Calculated properties

formula  space group  system  theory  remark  double refraction (ne − no)
rock-salt PbTe  Fm-3m  -  DFT (r2SCAN)  -  0.000
BaZrV2O8 (barium zirconium vanadium oxide)  P-3m1, no. 164  -  DFT (PBEsol)  doubtful: two programs disagree under PBEsol  -0.095
NiAs-type MgTe  -  -  DFT (r2SCAN)  doubtful: two programs disagree under PBEsol  0.012
Ca3SbBrCl2  P4/mmm  -  DFT (PBEsol)  doubtful  -0.064
GaGeO3  P-31m  -  DFT (PBEsol)  -  0.064
ZnSnTeO6  P312, no. 149  -  DFT (PBEsol)  doubtful: two programs disagree under PBEsol  -0.147
YAgS2 (yttrium silver sulfide)  P3m1, no. 156  -  DFT (PBEsol)  doubtful: two programs disagree under PBEsol  -0.027
BeCd3Te4 (beryllium cadmium telluride)  P-43m, no. 215  -  DFT (PBEsol)  -  0.000
CdSiN2  I-42d  at 20 GPa  DFT (r2SCAN)  doubtful: two programs disagree under PBEsol  -0.058
TaSbO5  P4/n  -  DFT (PBEsol)  doubtful: two programs disagree under PBEsol  0.044
Mg2CdZn2S5  I-4m2  -  DFT (PBEsol)  -  -0.034
ordered Ge0.375Si0.625C  P3m1, no. 156  -  DFT (PBEsol)  -  0.051
pyrite-type CoPS  -  -  HLE16  -  0.000
2H-YCuO2  P63/mmc  +1.6% uniaxial strain along [0001]  DFT (r2SCAN)  doubtful: two programs disagree under PBEsol  -0.143
SrMg5P4  P-3m1  -  DFT (r2SCAN)  doubtful: two programs disagree under PBEsol  0.075
LaAlWO6 (lanthanum aluminum tungsten oxide)  P312, no. 149  -  DFT (PBEsol)  doubtful: two programs disagree under PBEsol  -0.044